Calculated properties

r²SCAN+rVV10 predicts that rhombohedral Zr₆CBr₁₂ [R-3] has an energy above hull of 28 meV/atom, a cohesive energy of 4.77 eV/atom and a density of 5.07 g/cm³.
r2SCAN gives orthorhombic sodium zinc silicide Na₂ZnSi [Cmcm] a formation energy of -0.10 eV/atom.
r2SCAN gives hexagonal Ti₅BSb₃ [P6₃/mcm] an electrons per atom (filled shells, Ti 3d) of 3.1, a band centre from the Fermi level (filled shells, Ti 3d) of -2.04 eV, an electrons per atom (filled shells, B 2p) of 2.5, a band centre from the Fermi level (filled shells, B 2p) of -2.93 eV, an electrons per atom (filled shells, Sb 5s) of 1.5 and a band centre from the Fermi level (filled shells, Sb 5s) of -10.72 eV.
r²SCAN shifted to the HSE06 gap predicts that hexagonal radium beryllium oxide RaBe₃O₄ [P-62c] has a refractive index at 589 nm (across c) of 1.79 and a refractive index at 589 nm (along c) of 1.80.
r2SCAN predicts that tetragonal niobium nitride Nb₄N₅ [I4/m] has an electrons per atom (filled shells, Nb 4d) of 3.2, a band centre from the Fermi level (filled shells, Nb 4d) of -4.66 eV, an electrons per atom (filled shells, N 2p) of 4.1 and a band centre from the Fermi level (filled shells, N 2p) of -5.20 eV.
r2SCAN predicts that tetragonal intermetallic Pd₂Cu₃Au [P4/mmm] has an absorption of a small sphere in water (400 to 700 nm) of 21 μm²/μm³ and an absorption of a small sphere in water (700 to 1350 nm) of 4.3 μm²/μm³.
r2SCAN predicts that monoclinic rubidium potassium gadolinium fluoride RbK₂GdF₆ [C2/m] has a site moments (Gd) of 6.84 μB.
r2SCAN predicts that monoclinic intermetallic VNi₂PdPt [P2₁/m] has an interband ε2 (3 eV) of 16 and an interband ε2 (5 eV) of 6.5.
r²SCAN+rVV10 predicts that orthorhombic CuAsO₃ [Pmma] has a mean Bader charge (Cu) of 1.17 e, a mean Bader charge (As) of 2.37 e and a mean Bader charge (O) of -1.18 e.
r2SCAN gives trigonal silver aluminum disulfide [P3m1] a gap slope with pressure of 36.7 meV/GPa, a theoretical gap slope with log volume of -3.08 eV, a theoretical least direct gap slope with log volume of -2.86 eV and a hydrostatic bulk modulus of 83.9 GPa.
r²SCAN+rVV10 predicts that monoclinic calcium gadolinium antimonide Ca₃GdSb₃ [Cc] has a Neel temperature of 3.3 K, a mean field temperature of 4.9 K, a Curie Weiss temperature of -4.3 K, a magnon bandwidth of 0.42 meV, a fastest magnon speed of 0.19 km/s and a slowest magnon speed of 0.15 km/s.
r²SCAN+rVV10 shifted to the HSE06 gap predicts that triclinic C₁₉H₁₀BrCl₃O [P-1] has a refractive index at 589 nm (at 44° from a) of 1.76, a refractive index at 589 nm (at 45° from c) of 1.94 and a refractive index at 589 nm (at 31° from b) of 2.21.
r²SCAN+rVV10 predicts that hexagonal intermetallic La₃RuBi [P6₃/mmc] has a unscreened plasma energy of free electrons of 2.97 eV, a least unscreened plasma energy over polarisations of 2.65 eV, a lowest plasmon of 10.50 eV, a sunlight absorbed by an opaque piece of 47 %, a daylight through a 10 nm film of 22 % and a width of hyperbolic range of 0.00 eV.
r²SCAN+rVV10 predicts that Ba4AsN [P2/m] has a mean Bader charge (Ba) of 0.99 e, a mean Bader charge (As) of -1.82 e and a mean Bader charge (N) of -1.86 e.
r²SCAN shifted to the HSE06 gap gives tetragonal LaGdO₂Cl₂ [P4mm] a refractive index at 589 nm (across c) of 2.01 and a refractive index at 589 nm (along c) of 1.98.
r2SCAN gives hexagonal hafnium titanium antimonide Hf₆TiSb₂ [P-62m] a mean interband ε2 from 800 to 2500 nm of 43.
r²SCAN+rVV10 predicts that rhombohedral rubidium potassium calcium bromide Rb₃K₃CaBr₈ [R-3m] has a mean electron effective mass of 0.41 m_e.
r²SCAN+rVV10 predicts that triclinic potassium aluminum phosphide K₃AlP₂ [P-1] has a shear modulus of 10.9 GPa, a Young's modulus of 28.1 GPa, a Poisson ratio of 0.29, a density of 1.98 g/cm³, a hydrostatic bulk modulus of 21.9 GPa and a universal anisotropy index of 0.78.
r2SCAN predicts that the 99Ru Mössbauer spectrum of orthorhombic intermetallic Sc₅Ru₆Al [Immm] has a mean isomer shift against Ru metal of -0.19 mm/s.
r²SCAN+rVV10 gives monoclinic tin iridium selenide SnIrSe₃ [P2₁/m] a states at the Fermi level of 0.34 per eV per atom.
r2SCAN predicts that monoclinic intermetallic Ta₄Nb₅Rh₂ [C2/m] has a plasma frequency of 4.14 eV, a rms Fermi velocity of 4.39 ×10⁵ m/s, a resistivity times mean free path of 14.2 ×10⁻¹⁶ Ω m², a lowest plasma frequency of 3.36 eV, a highest plasma frequency of 4.52 eV and a resistivity times mean free path along best axis of 12.2 ×10⁻¹⁶ Ω m².
r2SCAN predicts that rhombohedral intermetallic Sc₃Co₇Ni₂ [R-3m] has a site moments (Ni) of 0.46 μB.
HSE06 predicts that rhombohedral Tl₂CaP₂O₆ [R-3m] has a theoretical band gap of 4.68 eV.
r2SCAN gives trigonal rubidium osmium fluoride Rb₂OsF₆ [P-3m1] a field gradient Vzz (Rb) of -1.12 ×10²¹ V/m², a field gradient's asymmetry (Rb) of 0.07, a quadrupole coupling size (Rb) of 3.60 MHz, a highest NQR line (Rb) of 1.80 MHz, a field gradient Vzz (F) of 13.9 ×10²¹ V/m² and a field gradient's asymmetry (F) of 0.38.
r²SCAN+rVV10 gives triclinic C₁₀H₂₃NOZn [P-1] an energy above hull of 102 meV/atom, a cohesive energy of 4.10 eV/atom and a density of 1.39 g/cm³.
r2SCAN gives YPd5As [P4/mmm] a unscreened plasma energy of free electrons of 3.21 eV, a least unscreened plasma energy over polarisations of 3.13 eV, a plasmonic quality −ε1/ε2 at 633 nm of 0.04, a sunlight absorbed by an opaque piece of 44 %, a daylight through a 10 nm film of 20 % and a width of hyperbolic range of 0.00 eV.
r²SCAN+U gives monoclinic Li₃V₂O₄F₂ [P2₁/m] a mean electron effective mass of 7.60 m_e.
r²SCAN shifted to the HSE06 gap predicts that monoclinic Rb₅Li₆B₁₁O₂₂ [C2] has a refractive index at long wavelengths of 1.54, an electronic permittivity of 2.38, a refractive index at 589 nm of 1.55, a birefringence at long wavelengths of 0.024, a birefringence at 589 nm of 0.025 and a Abbe number of 76.
r²SCAN+rVV10 predicts that Ag2IF·H2O [P21] has an electrons per atom (filled shells, Ag 4d) of 9.9, a band centre from the valence band top (filled shells, Ag 4d) of -2.65 eV, an electrons per atom (filled shells, O 2p) of 5.1, a band centre from the valence band top (filled shells, O 2p) of -4.98 eV, an electrons per atom (filled shells, H 1s) of 0.3 and a band centre from the valence band top (filled shells, H 1s) of -7.97 eV.
r²SCAN+SOC predicts that monoclinic C₇H₁₃NO₈ [P2₁] has a valence spin splitting of 0.00 meV and a conduction spin splitting of 0.00 meV.
r2SCAN predicts that monoclinic intermetallic La₂AgAl₃ [Cm] has a resistivity times mean free path along worst axis of 53.9 ×10⁻¹⁶ Ω m².
r2SCAN gives Hf6NiSi2 [P-62m] a states at the Fermi level per eV per atom of its element (Hf 5d) of 0.81, a states at the Fermi level per eV per atom of its element (Ni 3d) of 0.35 and a states at the Fermi level per eV per atom of its element (Si 3p) of 0.21.